Computed values

r2SCAN on HSE06 geometries run on monoclinic hafnium oxide (P21/c, no. 14), strontium–tungsten defect pair (Sr(Hf)–W(Hf)), charge +1, spin 1/2, about C1 symmetry, nucleus: Sr with 7 O at 2.33 to 2.47 Å, part of the defect, 2.37 Å from the atom with the most spin (remark: this charge is never the stable one; the isotropic part lacks core polarization) finished: isotropic ⁸⁷Sr hyperfine coupling a = -21.4 MHz, axial ⁸⁷Sr hyperfine coupling b (A∥ = a + 2b) = -5.48 MHz